TlAlNAs (space group R3m) by DFT-r2SCAN -> wavenumber of the lowest-lying optical phonon at the Brillouin zone centre (negative if imaginary) 21.57 cm⁻¹
PdCu3 (space group I4/mmm) by DFT-HSE06 (remark: without LO-TO splitting) -> highest Γ-point phonon frequency 230 cm⁻¹
SrCa2SnO (space group P4/mmm) by DFT-HSE06 -> wavenumber of the lowest-lying optical phonon at the Brillouin zone centre (negative if imaginary) 92.34 cm⁻¹
MoNi2Si2 (space group P4/mbm) by LDA (VWN) -> electronic density of states near the Fermi level (within about 0.2 eV) 0.159 states/eV per atom
CdSiN2 (space group I-42d), at 4 gigapascals by BLYP+D3(BJ) -> mean atomic volume 11.7 Å3/atom
ZrSi2C3 (space group Imm2), -2.4% biaxial strain in the (100) plane by DFT-HSE06 -> calculated band gap Eg 0.94 eV
TiRh2Zn (space group P4/mmm) by DFT-PBEsol -> heat of formation -0.74 eV per atom
ordered Mg0.25Cd0.25Zn0.5Se0.25S0.75 (space group Cm) by WC (remark: doubtful: it includes the strain energy of another functional's geometry) -> formation energy referenced to the I-42m phases of MgCdZn2Se4 and MgCdZn2S4 4.076 meV per atom
AuCoP (space group F-43m) by r²SCAN+rVV10 -> electronic density of states near the Fermi level (within about 0.2 eV) 0.382 states/eV per atom, average Fermi velocity 6.914 10⁵ m/s, near-EF spin polarization 10.36 %, largest on-site spin moment 1.550 μ_B
scheelite-type lutetium orthovanadate, -1.2% (110) biaxial strain by DFT-PBEsol -> static dielectric constant 17.0
ordered Ba0.5Sr0.5ZrO3 (space group Imm2), lattice fixed to that of BaSrPb2O6 by DFT-HSE06 -> wavenumber of the lowest-lying optical phonon at the Brillouin zone centre (negative if imaginary) -32.85 cm⁻¹
AuGeTaO5 (space group C2/c) by DFT-r2SCAN -> theoretical density 7.988 g/cm^3, mean distance to the closest neighbouring atom 1.862 Å, cell length a 7.360 Å, b-axis length 8.814 Å, lattice parameter c 7.690 Å, β angle of the conventional unit cell 117.8 degrees
L21 ScCo2Sn, ε_biax = +3% in the (001) plane, all other strains zero by MS1 -> magnetic moment per atom 0.52 μB per atom [measured: unstrained ScCo2Sn (Fm-3m): saturation moment per atom 0.255 μB (at 4.2 or 5 K)]
Cd4ZnS4Se (space group R3m) by DFT (LDA) -> electron effective mass 0.09 m_e
InAl3BiAs3 (space group Pm) by DFT-PBEsol (remark: doubtful: the gap is so narrow that the bands may be crossed or inverted) -> calculated band gap Eg 0.09 eV
BeZn3SeTe3 (space group R3m) by DFT-PBEsol (remark: doubtful) -> static dielectric constant 11.2
MoCd4 (space group Im-3m) by HISS (remark: without LO-TO splitting) -> highest Γ-point phonon frequency 208 cm⁻¹
K2SCl6 (space group Fm-3m) by PET-MAD-S 1.6 (machine-learned potential) -> wavenumber of the lowest-lying optical phonon at the Brillouin zone centre (negative if imaginary) 27.93 cm⁻¹
Nb5Mn (space group Cmmm) by DFT-PBEsol -> wavenumber of the lowest-lying optical phonon at the Brillouin zone centre (negative if imaginary) 127.8 cm⁻¹
ordered Sr0.5Ca0.5BiF5 (space group C2) by SOGGA -> mean atomic volume 13.8 Å3/atom
Ga2InAsSb2 (space group Imm2), +4.5% uniaxial strain along [001] by N12 -> strain energy 10.14 meV per atom, uniaxial stress (+ tensile, − compressive) 2.696 GPa
ordered Cs0.25Rb0.75HSe (space group P1), -1% uniaxial deformation along [100] by DD-RSH-CAM -> calculated Eg^dir 5.205 eV
LaSO3Cl (space group P21/m) by r²SCAN+D3(BJ)-ATM -> static dielectric constant 9.0
ZrRhPdAg (space group Pmmm) by DFT-HSE06 -> heat of formation -0.69 eV per atom
InGa5P3As3 (space group P3m1) by DFT-r2SCAN -> electron effective mass 0.15 m_e
LiZn2GaSe4 (space group I-42m) by DFT-r2SCAN -> electron effective mass 0.18 m_e
In5Al3N8 (space group Cm) by DFT-HSE06 -> ⟨d⟩ from the N site to its 4 NNs 2.062 Å
V2Co3Al (space group P4/mmm) by HISS -> magnetic moment per atom 0.84 μB per atom
Ru3Cu (space group Pmmm) by DFT-PBEsol -> bulk elastic modulus 296 GPa
Cd4S2SeTe (space group I-42m) by SevenNet-l3i5 (machine-learned potential) -> bulk elastic modulus 47 GPa
Pd4Au (space group C2/m) by DFT-r2SCAN (remark: without LO-TO splitting) -> highest Γ-point phonon frequency 211 cm⁻¹
Ta2TiNi6Al3 (space group Immm) by EAM (force field) -> mean atomic volume 13.8 Å3/atom